Calculated properties

| crystal | symmetry | case | theory | remark | E_surf [J/m^2] |
|---|---|---|---|---|---|
| InGaSb2 | P3m1 | (11-20) surface, 6.8 Å film | GGA-PBE | - | 0.34 |
| ordered Cd₀.₂₅Zn₀.₇₅O | P3m1, No. 156 | (112̄0)-oriented surface, film thickness 5.0 Å | PBEsol+D3 | doubtful: it includes the strain energy of another functional's geometry | 1.33 |
| Ga₅AlAs₆ | Cm, No. 8 | (0 1 0)-oriented surface, film thickness 18.3 Å | GGA-PBE | doubtful: the reference from which the result counts may be unsound | 0.57 |
| Ge₃Si₂C | Imm2, No. 44 | (1 0 0)-oriented surface, film thickness 7.2 Å | PET-MAD-S 1.6 (machine-learned potential) | - | 1.16 |
| Ni₂B | I4/mcm, No. 140 | (1 0 1)-oriented surface, film thickness 6.5 Å | LDA | doubtful: it includes the strain energy of another functional's geometry | 3.18 |
| L11 NiCu | - | (112̄0)-oriented surface, film thickness 6.2 Å | EAM (force field) | - | 2.79 |
| Ta2O5 | Cmmm | (010) surface, 13.0 Å film | LAK | doubtful: it includes the strain energy of another functional's geometry | 0.72 |
| RuPt₄ | I4/mmm, No. 139 | (1 1 0)-oriented surface, film thickness 7.8 Å | GGA-PBE | - | 2.08 |
| epsilon-Ag₃Sn | Pmmn, No. 59 | (1 0 0)-oriented surface, film thickness 4.8 Å | GGA-PBEsol | - | 0.79 |
| Pd₆GeSi₂ | P6̄2m, No. 189 | (101̄0)-oriented surface, film thickness 17.0 Å | r²SCAN | - | 1.50 |
| In₂BP₂As | I4̄m2, No. 119 | (1 0 0)-oriented surface, film thickness 5.7 Å | GGA-PBE | doubtful: it includes the strain energy of another functional's geometry | 0.43 |
| baddeleyite-type TaNO | - | (0 1 0)-oriented surface, film thickness 7.5 Å | MACE-MPA-0 (machine-learned potential) | - | 2.56 |
| MgCuO₃ | R3̄, No. 148 | (0001)-oriented surface, film thickness 9.1 Å | r²SCAN | - | 0.81 |
| orthorhombic PdSi | - | (0 1 0)-oriented surface, film thickness 6.9 Å | GGA-PBEsol | doubtful: it includes the strain energy of another functional's geometry | 1.53 |
| AlBAsSb | R3m, No. 160 | (112̄0)-oriented surface, film thickness 3.9 Å | PET-MAD-S 1.6+D3(BJ) (machine-learned potential) | - | 0.87 |
| PbSiGe₂ | R3m, No. 160 | (112̄0)-oriented surface, film thickness 4.2 Å | GGA-PBEsol | - | 0.64 |
| NaMoO2 | R-3m | (11-20) surface, 8.5 Å film | GGA-PBEsol | - | 1.26 |
| HfTiO4 | Pmn21 | (100) surface, 3.9 Å film | PBEsol+U | doubtful: it includes the strain energy of another functional's geometry | 0.56 |
| TiSi | Cmmm | (010) surface, 6.2 Å film | PET-OMat-S (machine-learned potential) | - | 1.02 |
| Ga₂AlP₂As | P3m1, No. 156 | (112̄0)-oriented surface, film thickness 4.0 Å | PBEsol+D3 | doubtful: it includes the strain energy of another functional's geometry | 0.84 |
| WMo | Imma | (010) surface, 6.7 Å film | GGA-PBEsol | - | 3.43 |
| La₂HgPbSi₂ | Imm2, No. 44 | (0 1 0)-oriented surface, film thickness 9.1 Å | GGA-PBEsol | - | 0.73 |
| TiTaSi₄ | Pmma, No. 51 | (1 0 0)-oriented surface, film thickness 3.6 Å | PET-OMat-S (machine-learned potential) | - | 1.59 |
| ordered In₀.₅Ga₀.₅P | P3m1, No. 156 | (112̄0)-oriented surface, film thickness 8.0 Å | LDA | doubtful: it includes the strain energy of another functional's geometry | 0.73 |
| ordered In₀.₇₅Ga₀.₂₅P | Cm, No. 8 | (0 1 0)-oriented surface, film thickness 6.1 Å | r²SCAN | - | 0.78 |
| Ga₆P₃Sb₂As | C2, No. 5 | (1 0 0)-oriented surface, film thickness 6.1 Å | r²SCAN | - | 0.67 |
| L12 Ni3Fe | Pm-3m | (111) surface, 6.0 Å film | GGA-PBE | doubtful: it includes the strain energy of another functional's geometry | 2.02 |
| GaVC2 | P63mc | (11-20) surface, 4.9 Å film | WC | doubtful: it includes the strain energy of another functional's geometry | 2.14 |
| rocksalt LuBi | - | (0 0 1)-oriented surface, film thickness 15.6 Å | revPBE+D3(BJ) | doubtful: it includes the strain energy of another functional's geometry | 0.92 |
| GaAl₂ | C2/m, No. 12 | (1 0 0)-oriented surface, film thickness 14.1 Å | GGA-PBEsol | - | 0.74 |
| CdSnAs₂ | R3̄m, No. 166 | (112̄0)-oriented surface, film thickness 6.0 Å | LDA | doubtful: it includes the strain energy of another functional's geometry | 0.76 |
| Cu2PBr | R3m | (11-20) surface, 7.3 Å film | PET-MAD-S 1.6 (machine-learned potential) | doubtful: the cells may differ in a second way, such as a distortion that only some of them made, so their differences needn't come from the stated change | -0.15 |